| formula | space group | case | method | remark | defect formation energy [eV] |
|---|---|---|---|---|---|
| GeSi7 | C2/m | neutral Si vacancy (site 1 of 7), 48-atom cell, Ge-rich | PET-MAD-S 1.6 (machine-learned potential) | - | 3.89 |
| hexagonal AgAu6Mg | P-6m2 | neutral Au vacancy defect (site 1 of 2), 24-site supercell, all Δμ = 0 relative to the elemental phases | DFT-PBEsol | doubtful | 0.75 |
| triclinic Pt4SSe5Te2 | P1 | neutral Pt on the Te site (site 1 of 2), 24-site supercell, all Δμ = 0 relative to the elemental phases | PET-MAD-S 1.6 (machine-learned potential) | doubtful: it includes the strain energy of another functional's geometry | 1.73 |
| tetragonal AuTi | P4/mmm | neutral Au on the Ti site, 32-site supercell, μ_Au at the Au-rich limit | DFT-PBEsol | - | -0.22 |
| Pb4Cd3S5Te2 | P1 | neutral Cd vacancy (site 3 of 3), 28-atom cell, from the pure elements | MS-B86bl | doubtful: it includes the strain energy of another functional's geometry | 1.61 |
| monoclinic Zr4GeP2 | P21/m | neutral P vacancy defect, 28-site supercell, all Δμ = 0 relative to the elemental phases | DFT-PBEsol | - | 3.72 |
| tetragonal Pt2MnZr | P4/mmm | neutral Mn on the Pt site, 32-site supercell, all Δμ = 0 relative to the elemental phases | SevenNet-0 (machine-learned potential) | - | 1.78 |
| ScTl2InBr6 | R3 | neutral Sc-on-Tl antisite (site 2 of 2), 30-atom cell, from the pure elements | MACE-MPA-0 (machine-learned potential) | - | -0.62 |
| trigonal Mo3S3Se2Te | P3m1 | neutral Te interstitial, 36-site supercell, all Δμ = 0 relative to the elemental phases | HSE06+D3(BJ) | doubtful: it includes the strain energy of another functional's geometry | 1.93 |
| tetragonal Al3Pt4ScLa2 | P-4m2 | neutral Sc on the Pt site (site 1 of 3), 30-site supercell, all Δμ = 0 relative to the elemental phases | DFT-PBEsol | - | 1.92 |
| YNi6Ge6 | P-31m | neutral Ni vacancy, 39-atom cell, from the pure elements | BEEF-vdW | doubtful: it includes the strain energy of another functional's geometry | 0.85 |
| tetragonal Ag2ScSb | P4/mmm | neutral Ag on the Sc site, 32-site supercell, all Δμ = 0 relative to the elemental phases | DFT-r2SCAN | - | 2.71 |
| tetragonal CuIr4Y2P3 | P-4m2 | neutral Cu vacancy defect, 40-site supercell, all Δμ = 0 relative to the elemental phases | DFT-HSE06 | doubtful: it includes the strain energy of another functional's geometry | -0.47 |
| Ba2ZnIn3Ga4 | P-4m2 | neutral In vacancy (4-fold site), 30-atom cell, from the pure elements | r2SCAN+SOC | doubtful: it includes the strain energy of another functional's geometry | 1.29 |
| Ca2PdAu3In2 | P3m1 | neutral Au vacancy (next to 3 Au, 4 Ca, 3 In and 1 Pd), 32-atom cell, from the pure elements | DFT-PBEsol | - | 1.07 |
| Hf4ZnInN2 | P-6m2 | neutral Hf vacancy (site 2 of 2), 32-atom cell, from the pure elements | DFT-HSE06 | doubtful: it includes the strain energy of another functional's geometry | 3.42 |